| crystal | space group | system | theory | remark | result |
|---|---|---|---|---|---|
| PbMgSSe | C2/m | - | GW (G0W0@r2SCAN) | - | calculated band gap 2.52 eV |
| hexagonal LiSnP | P6_3mc | lattice fixed to that of LiZnP | DFT (r2SCAN) | - | mean density of states in a window of roughly ±0.2 eV centred on EF 0.277 states/eV per atom |
| wurtz-stannite MgCu2SiS4 | - | -1.2% (010) biaxial strain | DFT (r2SCAN) | - | maximum first-shell S–neighbour separation r_max 2.454 Å; (010) out-of-plane strain 1.183 % |
| rhombohedral MgZn4S3Se2 | R3m | +1.2% [1-100] uniaxial strain | hybrid DFT (HSE06) | - | volume per atom 21.9 Å³/atom |
| tetragonal KNaMg2As2 | P4mm | - | PET-OMAD-S (machine-learned potential) | without LO-TO splitting | highest-frequency Γ mode without LO–TO splitting 300 cm⁻¹ |
| monoclinic CaNbSbO6 | Cm | - | r2SCAN+D3(BJ)-ATM | doubtful: it includes the strain energy of another functional's geometry | energy relative to the composition-weighted average of CaNb2O6 and CaSb2O6 in their C2/m forms 20.42 meV per atom |
| tetragonal HfCo2Al | I4/mmm | - | DFT (LDA) | - | mean density of states in a window of roughly ±0.4 eV centred on EF 0.688 states/eV per atom; near-EF spin polarization 12.71 %; highest spin moment of any atom 0.406 μB |
| NiZn2Si | I-4m2 | - | DFT (r2SCAN) | - | lowest optical-branch frequency at the BZ center (negative for an imaginary mode) 131.3 cm⁻¹ |